DFT results

dimerized Ge(100)-(2×1), θ(H) = 1 ML, one H on every dimer atom, reaction Ge-H* + AlCl3 → Ge-Cl* + AlHCl2 (ligand's swap with surface hydrogen), A = 1.28 nm² per surface cell by RPBE//r2SCAN+rVV10 (remark: not checked against measurements) -> adsorption energy before reaction (negative if bound) 0.04 eV, reaction energy from separated reactants to separated products 0.69 eV, E(adsorbed products) − E(separated reactants), before desorption 0.59 eV, E_des of the gaseous product 0.10 eV
β-Si3N4 (0001) surface with NH2 and NH densities of 6.0 and 6.0 nm⁻², respectively, reaction N-SiHCl2* + NH2 → N-SiHCl(NH2)* + Cl (ligand's substitution by a radical; following N-H* + SiHCl3 → N-SiHCl2* + HCl; the grafted Si is bonded to one NH of the surface), A = 1.50 nm² per surface cell by RPBE//r2SCAN+rVV10 (remark: not checked against measurements; an electron probably moves on adsorption; the surface has already gained unpaired spins) -> adsorption energy before reaction (negative if bound) -0.60 eV
GaN(10-10) surface, no adsorbates or surface termination groups, reaction H2 → H* + H* (dissociative adsorption), A = 0.99 nm² per surface cell by r2SCAN+rVV10 (remark: not checked against measurements) -> adsorption energy before reaction (negative if bound) -0.18 eV, E(product) − E(separated reactants) -1.45 eV, reaction energy at the most stable site found, from separated reactants to product -1.93 eV
SiO2(101) (α-cristobalite, 4.9 single silanols/nm²), reaction Ge-O-H* + SiH3(NiPr2) → Ge-O-SiH3* + HNiPr2 (next cycle's ligand exchange; following O-H* + GeCl4 → O-GeCl3* + HCl and then O-GeCl3* + H2O → O-GeCl2(OH)* + HCl and then O-GeCl2(OH)* + H2O → O-GeCl(OH)2* + HCl and then O-GeCl(OH)2* + H2O → O-Ge(OH)3* + HCl; the grafted Ge is bonded to one O of the surface), in-plane supercell area of 1.63 nm² by HSE06-D3(BJ)//r2SCAN+rVV10 (remark: not checked against measurements) -> reactant adsorption energy (negative if bound) -0.92 eV, reaction energy from separated reactants to separated products -0.50 eV, E_rxn at the preferred site among those considered (non-interacting reactants to non-interacting products) -0.73 eV, energy of reaction with all products still adsorbed, relative to the isolated reactants -1.18 eV, desorption energy E_des of the gaseous product 0.67 eV
chlorinated monoclinic HfO2(-111), with 9.2 Cl per nm², ligand transfer Cl* + HI → I* + HCl, which hands I to a top Hf atom (originally bonded to 4 O and 3 Cl), 1.31 nm² cell by r2SCAN+rVV10 (remark: not checked against measurements; includes the strain of a crowded layer) -> adsorption energy before reaction (negative if bound) -0.26 eV, overall reaction energy for the lowest-energy surface structure found, separated reactants to separated products 0.28 eV
H-covered AlN(000-1), reaction GeH4(g) + H* → GeH3* + H2(g) (exchange with a surface group; the molecule's Ge atom gives one of its own H atoms to the leaving group, and takes the surface's) at a surface N atom, H on three top atoms in four, 1.00 nm² cell by HSE06-D3(BJ)//r2SCAN+rVV10 (remark: not checked against measurements) -> reactant adsorption energy (negative if bound) -0.44 eV, reaction energy from separated reactants to separated products -0.07 eV, energy of reaction with all products still adsorbed, relative to the isolated reactants -0.20 eV, desorption energy E_des of the gaseous product 0.13 eV
(2×1) Si(100) with H on every dimer atom, one each, etch step (*Si)2(*SiH)SiI + I(g) → (*Si)2SiI2 + *SiH• (I• breaking the Si-Si dimer bond), surface area of 1.18 nm² per cell by rev-vdW-DF2//r2SCAN+rVV10 (remark: not checked against measurements; without the halogen atom's spin-orbit coupling) -> adsorption energy before reaction (negative if bound) -0.62 eV
clean InP(001) (2×4) surface reconstructed with mixed dimers, reaction Bi(CH3)3(g) → Bi(CH3)2* + CH3* (dissociative adsorption; Bi(CH3)2 goes to the In atom and CH3 to the P atom) at the two atoms of one dimer (bare In and bare P), in-plane supercell area of 2.77 nm² by RPBE//r2SCAN+rVV10 (remark: not checked against measurements) -> reactant adsorption energy (negative if bound) -0.09 eV, E(product) − E(separated reactants) -0.74 eV
ZnF2 (110) surface, ligand transfer F* + GaCl3 → Cl* + GaFCl2, which hands Cl to a top Zn atom (originally bonded to 5 F), surface area of 1.65 nm² per cell by ωB97M-V//r2SCAN+rVV10 (remark: not checked against measurements) -> adsorption energy before reaction (negative if bound) -2.04 eV, reaction energy from the separated reactants to the separated products 0.07 eV
a-Si2N2O (1.7 NH2 nm⁻², 3.4 OH nm⁻², 3.4 NH nm⁻²), etch step (*N)(*O)2Si(NH2) + H2O(g) → (*N)(*O)2Si(OH) + NH3(g) (H2O replacing NH2), central Si with r(Si–O) = 1.63, 1.64 Å and r(Si–N) = 1.71, 1.72 Å before reaction, scissile bond 1.71 Å, A_cell = 1.18 nm² by rev-vdW-DF2//r2SCAN+rVV10 (remark: not checked against measurements; one patch of a glass that a learned potential made; one site of one small amorphous model; the surface is metastable, as it has a lower form) -> reactant adsorption energy (negative if bound) -0.83 eV, rxn energy (sep. reactants → sep. products, best site found) -0.45 eV
clean (111) surface of nickel, etch step CH3F(g) → CH3 (on 3 Ni) + F (on 3 Ni) (CH3F breaking its C-F bond), surface area of 0.83 nm² per cell by RPBE//r2SCAN+rVV10 (remark: not checked against measurements) -> adsorption energy before reaction (negative if bound) 0.25 eV, energy of the product relative to the separated reactants -0.16 eV
fluorinated β-Ga2O3(010), with 11.6 F per nm², ligand transfer F* + BCl3 → Cl* + BFCl2, which hands Cl to a top Ga atom (originally bonded to 3 F and 2 O), 1.37 nm² cell by ωB97M-V//r2SCAN+rVV10 (remark: not checked against measurements; the surface is metastable, as it has a lower form) -> adsorption energy before reaction (negative if bound) -1.53 eV
bare rutile SnO2(110), etch step *SnCl2 + HCl(g) → *SnCl2-Cl + H (on 1 O) (HCl splitting its H-Cl bond; once the site has reacted with 2 HCl), 1.29 nm² cell by r2SCAN+rVV10 (remark: not checked against measurements; sensitive to the slab's thickness) -> reactant adsorption energy (negative if bound) -0.33 eV
fluorinated α-phase Al2O3(0001) with 10.2 F per square nanometre, ligand transfer F* + In(CH3)3 → CH3* + InF(CH3)2, which hands CH3 to a top Al atom (originally bonded to 2 O and 2 F), surface area of 1.37 nm² per cell by rev-vdW-DF2//r2SCAN+rVV10 (remark: not checked against measurements; the starting site has a lower form) -> adsorption energy before reaction (negative if bound) -1.14 eV, reaction energy from the separated reactants to the separated products 0.28 eV, energy of the adsorbed products relative to the separated reactants, before desorption -1.26 eV, desorption energy (E_des) of the gas-phase product 1.54 eV
GaAs(110) surface, no adsorbates or surface termination groups, reaction AlMe3 → AlMe2* + Me* (dissociative adsorption), A = 1.35 nm² per surface cell by RPBE//r2SCAN+rVV10 (remark: not checked against measurements) -> adsorption energy before reaction (negative if bound) -0.01 eV, E(product) − E(separated reactants) 0.00 eV, reaction energy at the most stable site found, from separated reactants to product -0.26 eV
hydrogen-covered (11-20) surface of 4H-SiC, reaction Al(CH3)3(g) + H* → Al(CH3)2* + CH4(g) (exchange with a surface group; the two bonds swap partners) at a surface Si atom, in-plane supercell area of 1.07 nm² by r2SCAN+rVV10 (remark: not checked against measurements) -> reactant adsorption energy (negative if bound) -0.66 eV, reaction energy from separated reactants to separated products -0.18 eV, energy of reaction with all products still adsorbed, relative to the isolated reactants -0.38 eV, desorption energy E_des of the gaseous product 0.20 eV
bare (111)B face of InAs reconstructed with 2×2 periodicity, reaction GaCl3(g) → GaCl2* + Cl* (dissociative adsorption) at two atoms of one trimer (bare As and bare As), A = 1.92 nm² per surface cell by r2SCAN+rVV10 (remark: not checked against measurements) -> adsorption energy before reaction (negative if bound) -1.03 eV, E(product) − E(separated reactants) -0.45 eV
Si0.5Ge0.5(100)-2×1 with one H saturating the dangling bond of each dimer atom, etch step (*Ge)2(*SiH)Ge• + CHF3(g) → (*Ge)2(*SiH)GeF + CHF2(g) (the dangling bond taking F from CHF3), simulation cell of 1.22 nm² by RPBE//r2SCAN+rVV10 (remark: not checked against measurements; one random arrangement of the alloy) -> reactant adsorption energy (negative if bound) 0.16 eV, reaction energy from separated reactants to separated products 0.60 eV, reaction energy ΔEr (free reactants to adsorbed products, desorption excluded) 0.81 eV, desorption energy of the gas-phase product -0.21 eV
H-covered (110) surface of diamond, reaction SiH3(g) + H* → SiH4(g) (abstraction by a radical) at a surface C atom, A = 1.07 nm² per surface cell by rev-vdW-DF2//r2SCAN+rVV10 (remark: not checked against measurements) -> adsorption energy before reaction (negative if bound) -0.23 eV, reaction energy from separated reactants to separated products 0.23 eV, E(adsorbed products) − E(separated reactants), before desorption -0.02 eV, E_des of the gaseous product 0.25 eV
clean AlAs(110) slab, reaction GaCl3(g) → GaCl2* + Cl* (dissociative adsorption; GaCl2 goes to the As atom and Cl to the Al atom) at two bonded surface atoms (bare Al and bare As), in-plane supercell area of 1.36 nm² by RPBE//r2SCAN+rVV10 (remark: not checked against measurements) -> reactant adsorption energy (negative if bound) -1.43 eV